DFT results

ZrHfO4 in P2_1, No. 4 ((001)-plane biaxial strain: -3.6%, cell clamped out of plane) was studied in PBEsol, where its mean distance to the closest neighbouring atom equals 2.026 Å, its distance from oxygen to the closest atom in its first coordination shell equals 1.995 Å and its d_max from O to its first coordination shell equals 2.194 Å.

Within PBEsol, NiCo4Fe in P3m1, No. 156 ((0001)-plane biaxial strain: +1%, cell clamped out of plane) is found to have a computed bandgap of 0.00 eV.

A sheet of VZrSe2Te2 was studied in PBEsol (remark: doubtful), where its E_vac − E_F equals 4.86 eV.

Ti2NbHfO8 in Cmm2, No. 35 was studied in LDA, where its magnetic moment per atom equals 0.00 μB per atom.

Within LDA, fluorite-type PtGa2 in Fm-3m is found to have an elastic modulus C44 of 28.07 GPa.

AlB2As3 in P-3m1, No. 164 (at 4.5 gigapascals) was studied in PBE+D3(BJ) (remark: doubtful: the k-mesh, or the interpolation on it, may be too coarse), where its ΔV/V equals -7.257 %.

InBi3S3Se3 in R3m, No. 160 (biaxially strained by -2% in the (001) plane) was studied in PET-MAD-S 1.6+D3(BJ) (machine-learned potential), where its elastic strain energy equals 6.359 meV atom⁻¹ and its average of the two in-plane principal stresses (tension taken as positive) equals -1.970 GPa.

Cr2Co2O7 in Fdd2, No. 43 was studied in PBE+U, where its unit-cell parameter a equals 8.616 Å, its unit-cell parameter b equals 20.01 Å and its c equals 6.672 Å.

Within PBEsol, HgCdSSe in Pmm2 (remark: doubtful) is found to have a shear modulus (VRH average) of 14.67 GPa, an E_Hill of 40.47 GPa, a ν_VRH of 0.379, an isotropic aggregate V_P of 3.384 km s⁻¹, a transverse acoustic velocity v_T in polycrystalline form of 1.492 km s⁻¹ and a Debye temperature from elastic wave velocities of 167.7 K.

NiGaAl2 in P42/mnm was studied in PBE, where its maximum atom-resolved spin moment equals 0.000 μB.

Within HSE06, GaB3N2P2 in Pmm2, No. 25 (at 8 gigapascals) is found to have a computed bandgap of 1.01 eV.

Within PBE, Sn3Sb4 in I-43d, No. 220 (at 20 gigapascals) is found to have a near-Fermi-level density of states (DOS, window half-width ≈ 0.4 eV) of 0.509 states/eV per atom.

A sheet of GeSe (in-plane uniaxial ε = +0.8%, ⊥ shortest lattice translation) was studied in HSE06@PBE, where its computed bandgap equals 2.93 eV.

Within PBE, PbZrBa2O6 in P4/mmm, No. 123 (biaxially strained by +0.5% in the (110) plane) (remark: doubtful) is found to have a hole eff. mass (directional harmonic avg.) of 1.203 m_0.

Al2PAs in P3m1, No. 156 (biaxially strained by -1.5% in the (11-20) plane) was studied in GFN1-xTB (tight binding), where its average volume per atom equals 21.1 Å³/atom.

AlNiCo in P3m1, No. 156 was studied in WC, where its near-Fermi-level density of states (DOS, window half-width ≈ 0.2 eV) equals 1.067 states/eV per atom, its average v_F equals 2.121 10⁵ m/s, its degree of spin polarisation around E_F equals -34.40 % and its maximum atom-resolved spin moment equals 1.068 μB.